With r2SCAN+rVV10, we obtain for CsGa2HgI8 (P-3) a mean electron effective mass of 0.53 m_e.